DFT results

At the optB88-vdW level, a 2D slab of orthorhombic Ge2NBr (Pmn21) (N = 2 layers) shows an ionisation energy of 5.7 eV. According to AM05, orthorhombic MgZnSnO4 (Imma) (remark: doubtful) has a hole eff. mass (directional harmonic avg.) of 2.181 m0. According to r2SCAN0, tetragonal K2MgNiF6 (P4/mmm) has a magnetic moment of 0.2 Bohr magnetons per atom. According to HSE06 hybrid DFT, the Cl_O defect in tetragonal barium dioxide (I4/mmm) (Cl doping level: 25%) has a theoretical maximum gap around the Fermi energy of 2.984 eV, a theoretical gap between the highest occupied and lowest unoccupied levels of 0.091 eV, a net spin magnetization integrated over the cell of 1 μB and a maximum spin magnetic moment on a single atom of 0.729 μB. According to AM05, trigonal ordered In0.5Sc0.5N(11-20) surface (P3m1) (7.1 Å thick) has an electron affinity χ of 2.9 eV. At the r2SCAN+D3(BJ)-ATM level, delta-AuSn(10-10) surface (15.3 Å thick) (remark: doubtful: it includes the strain energy of another functional's geometry) shows a γ_surf of 0.7 J/m2. According to vdW-DF2, trigonal ordered MnS0.5Se0.5 (P3m1) (remark: not the ground state) has a magnetic moment of 2.5 Bohr magnetons per atom. According to PBE+D3(BJ), the (100) surface of BaZnAsF (P4/nmm) (6.3 Å film) has an ionisation energy of 3.5 eV. At the DFT (PBEsol) level, the P_Se defect in orthorhombic ordered PbS0.75Se0.25 (Pmmm) (substituted fraction x = 1/4) (remark: doubtful) shows a substitutional energy of 1.6 eV. At the DFT (PBEsol) level, the neutral V_Nb defect in monoclinic ordered Ta0.6Nb0.4C (C2/m) (30 atoms per supercell, pure elements as reference) shows a formation enthalpy of 4.4 eV. According to HSE06@PBE, CsCl-type caesium iodide(110) surface (Pm-3m) (6.6 Å thick) has an electron affinity χ of 1.4 eV. As measured, CsI (Pm-3m) has an electron affinity of 0.1 eV. According to r2SCAN+D3(BJ), the neutral B_i defect in orthorhombic ThRu2B2 (Fddd) (30 atoms per supercell, pure elements as reference) (remark: doubtful: it includes the strain energy of another functional's geometry) has a formation enthalpy of 1.5 eV. According to revPBE, a neutral Si vacancy (next to 2 C) in Si3CGe2 (Cm) (30-atom cell, from the pure elements) (remark: doubtful: it includes the strain energy of another functional's geometry) has a formation enthalpy of 1.6 eV. According to PET-OMat-S (machine-learned potential), monoclinic ordered Ga0.4Al0.6P0.4As0.6 (Cm) has a Voigt–Reuss–Hill shear modulus of 42.00 GPa, a Hill-averaged Young's modulus of 104.8 GPa, a ν_VRH of 0.248, an empirical-model Hv of 6.343 GPa, a longitudinal wave speed cL in a polycrystal of 5.781 km/s and a transverse elastic wave velocity in the polycrystal of 3.348 km/s. According to DFT (PBEsol), a sheet of TaNbCS2 has a density of states within about 0.4 eV of the Fermi energy of 0.258 states/eV per atom and a mixing enthalpy ΔH_mix with respect to Nb2CS2 and Ta2CS2 in the same 2D structure of -2.326 meV/atom. At the PET-OMat-S+D3(BJ) (machine-learned potential) level, the Hg_Al defect in tetragonal ordered LiIn0.5Al0.5Se2 (I-4) (substituted fraction x = 1/4) shows a substitutional energy of 2.7 eV. At the DFT (PBE) level, monoclinic Sn2TiSiO8 (Pm) shows a crystal density of 5.572 g/cm³, an average nearest-neighbor distance of 1.930 Å, a lattice parameter a of 4.612 Å, a lattice constant b of 3.050 Å, a c-axis lattice parameter of 9.352 Å and an angle β between the conventional lattice vectors a and c of 90.87 °. At the LDA (VWN) level, orthorhombic Ti3Nb2N5(001) surface (Immm) (22.8 Å thick) shows a theoretical band gap of 0.0 eV. According to DFT (PBEsol), a (001) slab of elemental iron (about 14 Å thick, with copper in place of the outermost iron) (remark: doubtful) has a vacuum work function of 4.7 eV. According to HSE06@PBE, rock salt zinc(II) oxide(001) surface (Fm-3m) (4.3 Å thick) has an ionisation energy of 6.6 eV. Experiment gives ZnO (P63mc) an ionisation energy of 7.7 eV (hole-blocking layer, quoted as HOMO level). At the HSE06@PBE level, the (110) surface of zinc-blende InP (F-43m) (8.4 Å film) shows a theoretical band gap of 1.8 eV. In experiments on bulk InP (F-43m), the band gap is 1.34 eV (298 K). According to DFT (PBEsol), tetragonal BaMgSi(100) surface (P4/nmm) (4.6 Å thick) has an ionisation energy of 2.0 eV. At the DFT (PBEsol) level, the neutral O_i defect in orthorhombic ordered TaW0.5Mo0.5Al6 (Pmmm) (32-atom supercell) shows a largest atomic shift in the host crystal of 0.249 Å. At the r2SCAN meta-GGA level, Hg3MgS3Se (Pm) shows a lattice parameter a of 6.844 Å, a lattice constant b of 4.216 Å, a c-axis lattice parameter of 7.236 Å, a crystal density of 6.372 g/cm³, an average nearest-neighbor distance of 2.522 Å and a mean nearest-neighbour (NN) distance of magnesium for a coordination number of 4 of 2.504 Å. According to DFT-LDA, tetragonal W2Mo (I4/mmm) has a density of states within about 0.2 eV of the Fermi energy of 0.534 states/eV per atom and a mean Fermi velocity ⟨vF⟩ of 7.182 10⁵ m/s. At the PET-OMAD-S (machine-learned potential) level, cubic strontium dihydride(111) surface (Fm-3m) (10.2 Å thick) shows a γ_surf of 0.4 J/m2. According to r2SCAN meta-GGA, the Zr_Ti defect (site 1 of 2) in orthorhombic ordered Hf0.25Ti0.75N (Cmmm) (substituted fraction x = 1/12) has a substitutional energy of 0.2 eV. According to HSE06+D3(BJ), rhombohedral ordered Cd0.5Hg0.5S0.5Se0.5(11-20) surface (R3m) (8.6 Å thick) has an ionisation energy of 6.2 eV. At the DFT-LDA level, a vanadium atom occupying a Hf lattice site (site 1 of 2) in orthorhombic ordered Hf0.75Zr0.25O2 (Pmm2) (substituted fraction x = 1/6) shows a lattice parameter a of 3.412 Å, a lattice constant b of 7.313 Å, a c-axis lattice parameter of 5.133 Å, an average bond length at the dopant site (8 nearest neighbors) of 2.212 Å and a volume change per atom of 0.239 %. At the DFT (PBEsol) level, trigonal Si2CGe(11-20) surface (P3m1) (3.4 Å thick) shows an average nearest-neighbor distance of 1.920 Å, a distance between the top and bottom atomic planes of the slab of 2.861 Å and a shortest interatomic distance of 1.767 Å. At the DFT (PBEsol) level, the neutral Hf_Ta defect in tetragonal HfTaNb2C4 (P4mm) (32-atom supercell) shows a density of states within about 0.4 eV of the Fermi energy of 0.299 states/eV per atom. According to PET-OMat-S (machine-learned potential), Sc3Al (Pm-3m) has a volume per atom of 22 Å^3/atom.